First-principles data

Calculations on a (110)-oriented tetragonal Ni4Si surface [I4/m] (slab thickness = 7.7 Å) with PBEsol yield a calculated band gap of 0.00 eV.
With DSH, we obtain for V substituting for Si in orthorhombic BeSiN2 [Pna21] (1 in 8) a calculated widest gap near the Fermi level of 5.045 eV, a calculated gap between filled and empty levels of 5.045 eV, a net spin moment of the cell of 1 μB and a largest spin moment on one atom of 0.859 μB.
Calculations on tetragonal AgSn2 [I4/mmm] with AM05 yield a density of states within about 0.4 eV of the Fermi level of 0.391 states/eV per atom.
Calculations on monoclinic HfTa2Te6 [C2/m] with r2SCAN+D3(BJ) yield a volume of 28.0 Å³/atom.
With RS-DDH, we obtain for rhombohedral SrLa2ZrO6 [R3] a calculated widest gap near the Fermi level of 6.379 eV and a calculated gap between filled and empty levels of 6.379 eV.
Calculations on a Ni_Hg center in hexagonal HgO (substitution level 1/12) with rVV10 yield a substitution energy of 0.05 eV.
With HSE06, we obtain for a (10-10)-oriented hexagonal Y3RhGa3Sn2 surface [P-62m] (slab thickness = 12.4 Å) (remark: doubtful: it includes the strain energy of another functional's geometry) a surface energy of 0.93 J/m2.
Calculations on an Ag_Mo center in orthorhombic Ta3W2Mo [Cmmm] (doped with 25% silver) with r²SCAN yield a density of states within about 0.4 eV of the Fermi level of 0.643 states/eV per atom.
Calculations on a neutral V_Cu center (next to 10 Cu and 2 P) in cubic Cu7P [Fm-3m] (cell size N_atoms = 32) with r²SCAN yield a density of states within about 0.4 eV of the Fermi level of 0.272 states/eV per atom.
With PBEsol, we obtain for a neutral V_Ge center (site 4 of 4) in orthorhombic Ba3Ir4Ge16 [Fmmm] (46-atom supercell, elemental reference states) a formation energy of 1.67 eV.
Calculations on La6ZnGa5 [Immm] with HSEsol yield a calculated band gap of 0.00 eV.
With r2SCAN+SOC, we obtain for a Pb_In center (next to 3 Cu, 3 In and 8 Ni) in trigonal Ni5Cu3In4 [P3m1] (substitution level 1/12) (remark: doubtful: it includes the strain energy of another functional's geometry) a substitution energy of 1.11 eV.
Calculations on I substituting for Br in vacancy-ordered double perovskite Cs2TeBr6 [Fm-3m] (1 in 24) with r²SCAN yield a lattice constant a of 11.11 Å, a mean distance from the doped site to its nearest neighbour of 2.917 Å and a change in volume per atom of 1.174 %.
Calculations on a (110)-oriented tetragonal Pt4Pd4Bi surface [I4/mmm] (slab thickness = 12.0 Å) with HSE06 yield a density of states within about 0.2 eV of the Fermi level of 0.630 states/eV per atom.
With r2SCAN+D3(BJ), we obtain for a neutral Se vacancy in CdZn2SSe2 [I-4m2] (30-atom cell, from the pure elements) (remark: doubtful: it includes the strain energy of another functional's geometry) a formation energy of 2.98 eV.
Calculations on cubic AgBC4N4 [P-43m] with r²SCAN yield a volume of 18.9 Å³/atom.
Calculations on a Nb_Si center (site 3 of 5) in trigonal SiC [P3m1] (substitution level 1/35) with HSE06 yield a calculated widest gap near the Fermi level of 2.295 eV, a calculated gap between filled and empty levels of 0.000 eV, a net spin moment of the cell of 1 μB and a largest spin moment on one atom of 0.558 μB. Experiment gives undoped SiC (6H, P63mc) a band gap of 3.02 eV (298 K).
Calculations on a neutral P_Hf center in cubic ordered Hf0.25Zr0.75P [Pm-3m] (cell size N_atoms = 32) with r2SCAN+SOC yield a density of states within about 0.4 eV of the Fermi level of 0.446 states/eV per atom.
Calculations on a (11-20)-oriented trigonal GaAl3P2As2 surface [P3m1] (slab thickness = 7.9 Å) with r²SCAN yield an electron affinity of 3.71 eV.
With PBEsol, we obtain for the (010) surface of MnFe5Al6 [Cmmm] (6.1 Å film) a work function of 4.78 eV.
With HSE06, we obtain for the (010) surface of Ca2Ni2Ge [C2/c] (11.0 Å film) (remark: doubtful: it includes the strain energy of another functional's geometry) a surface energy of 1.03 J/m2.
Calculations on a neutral Li_i center in trigonal ordered Sn0.8Ge0.2Se2 [P-3m1] (45-atom supercell, elemental reference states) with HSE06+D3(BJ) (remark: doubtful: it includes the strain energy of another functional's geometry) yield a formation energy of -1.86 eV.
With HSE06, we obtain for a (110)-oriented triclinic ScSeS surface [P-1] (slab thickness = 11.5 Å) an ionization potential of 6.49 eV.
Calculations on a (100)-oriented tetragonal ZrNbN surface [P4/nmm] (slab thickness = 8.2 Å) with r2SCAN+rVV10 yield a density of states within about 0.2 eV of the Fermi level of 0.656 states/eV per atom.
Calculations on orthorhombic SrCuO2 with HSE06 yield a density of states within about 0.2 eV of the Fermi level of 0.127 states/eV per atom.
With HSE06, we obtain for an As_Ge center (site 2 of 2) in trigonal Y2Ge [P31m] (substitution level 1/9) a substitution energy of -0.99 eV.
With SevenNet-l3i5+D3(BJ) (machine-learned potential), we obtain for Bi2Te2S [C2/m] a bulk modulus of 34 GPa.
With PET-MAD-S 1.6 (machine-learned potential), we obtain for rhombohedral Hf2ZnC [R-3m] (remark: without LO-TO splitting) a highest zone-center phonon of 588 cm-1.
Calculations on a (001) thin film of Sc5Bi4Se (with a thickness of about 15 Å, orientation given in the ordered crystal's own axes) with BLYP yield a work function of 3.61 eV.
Calculations on orthorhombic In4GaAs2Sb3 [Imm2] with PET-OMat-S (machine-learned potential) yield a volume of 32.4 Å³/atom.
With r²SCAN, we obtain for trigonal ScIn2N3 [P3m1] (remark: doubtful) a hole mass (harmonic mean over directions) of 0.728 m_e.
With MGGAC, we obtain for orthorhombic CsKTe3 [Cmc21] (remark: doubtful) a hole mass (harmonic mean over directions) of 1.583 m_e.